Computed values

## MoO2Br2* dissociation to MoOBr2* + O* over Si-precovered, Si-terminated tetragonal MoSi2(112) (16.9 adatoms/nm²), periodic surface cell of 1.24 square nanometres
optB88-vdW//rev-vdW-DF2 results
remark: the same calculation in rev-vdW-DF2 missed its lab check on clean surfaces' barriers; the layer has a lower arrangement that the search missed; the barrier may be too high, as the path starts above the reactants' lowest state; the surface itself rearranges; counts from the reactant's rearranged layer; the top may be too high, as its layer is in a higher form than the reactant's
ETS − E(gas-phase reactant): -2.06 eV
transition-state destabilisation relative to the clean surface, both energies referenced to the gas (positive = less stable): 0.68 eV

## reaction Ru(dmpd)2* → Ru(CH3C(CH)CHC(CH2)CH3)(dmpd)* + H* on Ru(0001) precovered with 7.5 O per nm², 1.59 nm² cell, dmpd: 2,4-dimethylpentadienyl
rev-vdW-DF2 results
remark: this method missed its lab check on clean surfaces' barriers; any barrier to entering the layer is left out
ETS − E(gas-phase reactant): -0.78 eV

## the reaction Al(N(CH3)2)2(CH3)* → Al(N(CH3)2)(CH3)* + N(CH3)2* on Al-terminated Al3Ti(110) precovered with 8.6 C per nm², 1.4 nm² cell
optB88-vdW//rev-vdW-DF2 results
remark: the same calculation in rev-vdW-DF2 missed its lab check on clean surfaces' barriers; the layer has a lower arrangement that the search missed; the surface itself rearranges; counts from the reactant's rearranged layer; may include a further rebuilding of the surface; any barrier to entering the layer is left out
ETS − E(gas-phase reactant): -4.15 eV

## reaction AlH(CH3)2* → Al(CH3)2* + H* on Al-terminated γ-TiAl(110) precovered with 7.3 Br per nm², periodic surface cell of 1.37 square nanometres
r²SCAN+rVV10//rev-vdW-DF2 results
remark: the same calculation in rev-vdW-DF2 missed its lab check on clean surfaces' barriers; the layer has a lower arrangement that the search missed; the barrier may be too high, as the path starts above the reactants' lowest state; the saddle has no imaginary mode on a rigid slab; the surface itself rearranges; may include a further rebuilding of the surface; any barrier to entering the layer is left out; the slab's lower magnetic state isn't used
ETS − E(gas-phase reactant): -0.75 eV

## cleavage of SiH3Cl* into SiH3* and Cl* on NiSi(111) with Ni/Si termination and 6.9 preadsorbed Cl per nm², periodic surface cell of 1.16 square nanometres
RPBE//rev-vdW-DF2 results
remark: the surface itself rearranges; the layer rearranges into a higher form than its reference, and a lower one may exist; DFT didn't follow the whole path
ETS − E(gas-phase reactant): 2.46 eV

## H2O2* → 2 OH* on O-precovered Ir(111) (9.7 O/nm²), periodic surface cell of 1.03 square nanometres
RPBE//rev-vdW-DF2 results
remark: a structure isn't fully relaxed; the layer rearranges into a higher form than its reference, and a lower one may exist; the search may have missed a lower arrangement of the layer; any barrier to entering the layer is left out
ETS − E(gas-phase reactant): 0.58 eV

## reaction TiCpCl3* → Ti(cyclo[CCHCHCHCH])Cl3* + H* on Si-terminated C54-TiSi2(111) precovered with 17.6 Ti per nm², periodic surface cell of 1.36 square nanometres
RPBE//rev-vdW-DF2 results
remark: only an estimate, as no saddle converged; further bonds break past the saddle
ETS − E(gas-phase reactant): -2.11 eV

## the reaction Ru(C6H6)(chd)* → Ru(cyclo[CCHCHCHCHCH])(chd)* + H* on Al-terminated RuAl(100) precovered with 1.9 CH3CH(CH2)CH3 per nm², 1.61 nm² cell, chd: 1,3-cyclohexadiene
r²SCAN+rVV10//rev-vdW-DF2 results
remark: the same calculation in rev-vdW-DF2 missed its lab check on clean surfaces' barriers; the barrier may be too low, as DFT didn't follow the whole path; any barrier to entering the layer is left out
ETS − E(gas-phase reactant): -0.10 eV

## reaction Co(iPr-dad)2* → Co(iPr-dad)* + iPr-dad* on Co/Si-terminated CoSi(100) precovered with 15.4 Si per nm², 1.56 nm² cell, iPr-dad: 1,4-diisopropyl-1,4-diazabutadiene
rev-vdW-DF2 results
remark: this method missed its lab check on clean surfaces' barriers; the barrier may be far too high, as the path may not begin at the reactant's lowest pose; the surface itself rearranges; the layer is metastable; only an estimate, as no saddle converged
ETS − E(gas-phase reactant): -1.77 eV

## reaction Rh(C2H4)2(Cp)* → Rh(C2H4)(Cp)* + C2H4* on Rh(100)
rev-vdW-DF2 results
remark: this method missed its lab check; an earlier saddle may be higher
ETS − E(gas-phase reactant): -3.38 eV

## the reaction Mo((CH3)3CN)2Cl2* → Mo((CH3)3CN)Cl2* + (CH3)3CN* on Mo(110) precovered with 5.7 CH3 per nm², 1.75 nm² cell
optB88-vdW//rev-vdW-DF2 results
remark: the same calculation in rev-vdW-DF2 missed its lab check on clean surfaces' barriers; the barrier may be too high, as the path starts above the reactants' lowest state
ETS − E(gas-phase reactant): -1.87 eV
transition-state destabilisation relative to the clean surface, both energies referenced to the gas (positive = less stable): 3.22 eV

## the reaction AlCl3* → AlCl2* + Cl* on Co(0001)
rev-vdW-DF2 results
remark: this method missed its lab check; it probably has a faster way to split; an earlier saddle may be higher; a reactant or product has no intact minimum
ETS − E(gas-phase reactant): -1.82 eV

## RhCl3* scission to RhCl2* + Cl* on Si-terminated RhSi (011) (MnP structure type, axis convention b < a < c) precovered by 20.2 Rh nm⁻², periodic surface cell of 1.58 square nanometres
rev-vdW-DF2 results
remark: this method missed its lab check on clean surfaces' barriers; the saddle is mainly another motion than the bond's breaking
ETS − E(gas-phase reactant): -6.02 eV

## SiI3N(C(CH3)(NCH(CH3)2))(CH(CH3)2)* → iPr-amd* + SiI3* on the Co/Si-terminated CoSi2(110) surface, iPr-amd: N,N'-diisopropylacetamidinate
rev-vdW-DF2 results
remark: this method missed its lab check
ETS − E(gas-phase reactant): 0.37 eV

## the reaction SiHCl3* → SiHCl2* + Cl* on Si-terminated tetragonal WSi2(112) precovered with 8.0 Cl per nm², 1.24 nm² cell
RPBE//rev-vdW-DF2 results
remark: the layer has a lower arrangement that the search missed; the surface itself rearranges; counts from the reactant's rearranged layer; the top may be too high, as its layer is in a higher form than the reactant's; may include a further rebuilding of the surface
ETS − E(gas-phase reactant): 5.07 eV
transition-state destabilisation relative to the clean surface, both energies referenced to the gas (positive = less stable): 4.18 eV

## SiCl4* dissociation to SiCl3* + Cl* on the (100) face of Ni-terminated δ-Ni2Si, axes chosen so that b < a < c, carrying 7.6 O per nm², periodic surface cell of 1.05 square nanometres
RPBE//rev-vdW-DF2 results
remark: the layer has a lower arrangement that the search missed; the surface itself rearranges; counts from the reactant's rearranged layer; may include a further rebuilding of the surface; any barrier to entering the layer is left out
ETS − E(gas-phase reactant): 1.45 eV

## the reaction Ni(iPr-amd)2* → Ni(CH3CH(CH2)NC(CH3)NCH(CH3)CH3)(iPr-amd)* + H* on Al/Ni-terminated NiAl(110) precovered with 4.9 C2H5 per nm², 1.64 nm² cell, iPr-amd: N,N'-diisopropylacetamidinate
RPBE//rev-vdW-DF2 results
remark: the barrier may be too high, as the path starts above the reactants' lowest state
ETS − E(gas-phase reactant): 4.08 eV

## Br loss from NbBr5* to give NbBr4* and Br* on the Si-terminated (10-12) facet of NbSi2 already carrying 9.8 H adatoms per nm², periodic surface cell of 1.53 square nanometres
RPBE//rev-vdW-DF2 results
remark: the surface itself rearranges; the layer rearranges into a higher form than its reference, and a lower one may exist
ETS − E(gas-phase reactant): 0.54 eV
transition-state destabilisation relative to the clean surface, both energies referenced to the gas (positive = less stable): 1.50 eV

## the reaction Si2H6* → SiH3SiH2* + H* on Si-terminated Mo3Si(110) precovered with 17.0 O per nm², 1.35 nm² cell
rev-vdW-DF2 results
remark: this method missed its lab check on clean surfaces' barriers; the layer has a lower arrangement that the search missed; the barrier may be too high, as the path starts above the reactants' lowest state; the surface itself rearranges; counts from the reactant's rearranged layer; the top may be too high, as its layer is in a higher form than the reactant's; the search may have missed a lower arrangement of the layer; may include a further rebuilding of the surface
ETS − E(gas-phase reactant): 3.68 eV

## the reaction IrCl(CO)3* → IrCl(CO)2* + CO* on Al/Ir-terminated IrAl(110) precovered with 3.9 C2H5 per nm², 1.02 nm² cell
rev-vdW-DF2 results
remark: this method missed its lab check on clean surfaces' barriers; any barrier to entering the layer is left out
ETS − E(gas-phase reactant): -2.54 eV